r²SCAN molecular dynamics predicts that the recoil ejection of F from the surface of initially bare TiN(100), then modified (N replaced by 3 F: 1.4 per nm²) (kick along the outward normal to the F atom, which has 1 F-Ti bond to the surface and is outermost, 0.71 nm² cell at 0 K, one trajectory after a recoil of 6.491 eV) (remark: the fragment may still share charge with the slab where its flight was stopped) has a F rise (t = 6.87 fs) of 0.54 Å, a F rise (t = 14.75 fs) of 1.07 Å, a F rise (t = 22.35 fs) of 1.51 Å, a F rise (t = 32.77 fs) of 2.04 Å and a F rise (t = 44.36 fs) of 2.58 Å.